Computed values

In2GaP2Sb (010) (#8), 6.3 Å thick layer
functional: PBEsol
E_vac − E_VBM: 4.96 eV

ordered Ca2Al0.5Ga1.5O5 (#5)
functional: PBEsol
remark: doubtful
m_h* (harmonic average over directions): 1.313 mₑ

La2AuCu2 (P4/mbm), neutral Au vacancy, 30-atom cell, from the pure elements
functional: r2SCAN
E_form: 2.11 eV

Cu2NiO3 (Pmmn), (010) surface, 4.7 Å film
functional: PBEsol
remark: not the ground state; doubtful
net magnetic moment μ: 0.03 μB per atom

Ba3Mg2 (101) (#123), 12.6 Å thick layer
functional: PBEsol
calculated electronic band gap: 0.00 eV

Sr6Au9Ag3Al10Cd2 (#3), dopants on nearby sites
functional: HSE06
remark: doubtful: it includes the strain energy of another functional's geometry
pair interaction energy E_int (negative values indicate attraction): 0.068 eV

Pd2Ni2AgIn5 (11-20) (#156), 8.8 Å thick layer
functional: r²SCAN+rVV10
workfunction: 4.56 eV

Pd3Se2 (#146), point defect S_Se, substituted fraction x = 1/14
functional: HSE06
substitutional energy: 0.28 eV